DFT results

Compound & Case & Method & Remark & Result \\
\hline
pristine Ti(0001) & Ru atom (in O2Ru; bonded to 2 O, and to 2 Ti of the surface) of reacted RuO4 (split into ORu (on Ti) and 3 × O (on Ti)), coverage 0.84 × 10¹⁴ cm⁻² & PBEsol ΔSCF on r²SCAN+rVV10 geometries & not checked against measurements; other products may be lower; less sure for a transition metal in a compound & shift in Ru 3d5/2 core ionisation energy (binding energy plus adsorbate-free surface work function) relative to ruthenium attached to 4 O in RuO4 gas -11.26 eV \\
hydroxylated monoclinic ZrO2(-111), with 4.5 bridging OH per nm² & Ru atom (bonded to 8 C) of intact adsorbed RuCpEt(CO)2, coverage 0.75 per nm² & r²SCAN ΔSCF on r²SCAN+rVV10 geometries & not checked against measurements; less sure for a transition metal in a compound & core-level Ru 3d5/2 binding-energy shift (relative to Ru bonded to 8 C in gaseous RuCpEt(CO)2) -0.18 eV; initial-state part of the Ru 3d5/2 shift (relative to Ru bonded to 8 C in gaseous RuCpEt(CO)2) 0.83 eV; final-state (screening) part of the Ru 3d5/2 shift (relative to Ru bonded to 8 C in gaseous RuCpEt(CO)2) -1.01 eV \\
clean InP(110) & Ru atom (bonded to 4 O) of intact adsorbed RuO4, coverage 0.68 × 10¹⁴ cm⁻² & HSE06 ΔSCF on r²SCAN+rVV10 geometries & not checked against measurements; partly dissociated, with a bond stretched by over 18%; at best metastable, as a reacted form is lower; less sure, as electrons probably drifted into a level that the hole pulls down; less sure for a transition metal in a compound & Ru 3d5/2 chemical shift referenced to the ruthenium atom bonded to 4 O in the free RuO4 molecule -8.80 eV \\
Al2O3 (amorphous, 7.2 surface OH per nm²) & Ru atom (in a molecule with no bond to the surface; bonded to 7 C) of intact adsorbed tricarbonyl(2,3-dimethylbutadiene)ruthenium, coverage 0.90 × 10¹⁴ cm⁻² & r²SCAN ΔSCF on r²SCAN+rVV10 geometries & not checked against measurements; one small patch, and a learned potential made the glass; the surface is metastable, as it has a lower form; less sure for a transition metal in a compound & core-level Ru 3d5/2 binding-energy shift (relative to Ru bonded to 7 C in gaseous Ru(dmbd)(CO)3) -0.23 eV; initial-state part of the Ru 3d5/2 shift (relative to Ru bonded to 7 C in gaseous Ru(dmbd)(CO)3) 0.51 eV; final-state (screening) part of the Ru 3d5/2 shift (relative to Ru bonded to 7 C in gaseous Ru(dmbd)(CO)3) -0.74 eV \\